Simulation summary

[rev-vdW-DF2] C₃GePb₄ (P3m1, No. 156): density of states within about 0.2 eV of the Fermi level = 0.317 states/eV per atom
[GGA-PBE] NbWSe4 (P-6m2), -3% uniaxial strain along [1-100]: density of states within about 0.2 eV of the Fermi level = 0.451 states/eV per atom
[LDA] SrCaZrVO6 (Pmmm): density of states within about 0.2 eV of the Fermi level = 0.272 states/eV per atom, spin polarisation near the Fermi level = 78.92 %, largest spin moment on one atom = 0.783 μB
[GGA-PBEsol] tetrairon nitride (Pm-3m, No. 221): density of states within about 0.2 eV of the Fermi level = 1.154 states/eV per atom, spin polarisation near the Fermi level = -33.52 %, largest spin moment on one atom = 2.971 μB [measured: ordered moment = 2.01 μB (γ', for Fe, Fe(II) face-centre site, neutron or hyperfine field)]
[r²SCAN] Ti2PdNiSi4 (Pm): density of states within about 0.2 eV of the Fermi level = 0.391 states/eV per atom
[LDA (VWN)] PtSe₄W (P2/m, No. 10), under 1.5 GPa: density of states within about 0.2 eV of the Fermi level = 0.560 states/eV per atom
[revPBE] MoSb₂W (P-6m2, No. 187), +1.6% (10-10) biaxial strain: density of states within about 0.2 eV of the Fermi level = 0.560 states/eV per atom, mean Fermi velocity = 4.750 10⁵ m/s
[GGA-PBEsol] ZrSnSe4, sheet, -0.8% biaxial strain in its plane: density of states within about 0.2 eV of the Fermi level = 0.201 states/eV per atom, energy relative to the unstrained cell = 1.301 meV/atom, mean in-plane stress, positive in tension = -0.605 N/m